Simulation summary

r²SCAN+rVV10 predicts that In16PbAs15 [I-43m] (NM calculation) has a heat of formation of -0.3 eV/atom. r²SCAN gives Ni4FeS4 [P4mm] a heat of formation of -0.3 eV/atom. r²SCAN predicts that SmPd3S4 [Pm-3n] has a heat of formation of -1.1 eV/atom. r²SCAN gives Ca2TcN3 [C2/c] a heat of formation of -0.9 eV/atom. r²SCAN gives MnIr3 [P63/mmc] a heat of formation of -0.2 eV/atom. r²SCAN predicts that V12Mo24AlC24 [R-3] (no spin) has a heat of formation of -0.2 eV/atom. r²SCAN+rVV10 gives In2MoO6 [P4_2/mnm] a heat of formation of -1.9 eV/atom. r²SCAN+rVV10 predicts that Te7O6F30 [R-3] has a heat of formation of -2.0 eV/atom.